| Compound | Case | experiment | Theory | Theoretical maximum gap around the Fermi energy [eV] | Theoretical energy gap between occupied and unoccupied states [eV] |
|---|---|---|---|---|---|
| α-alumina | point defect W_Al, 1 of 16 replaced | undoped Al2O3 (α, R-3c): band gap = 8.8 eV (300 K) | PBEsol | 3.562 | 1.573 |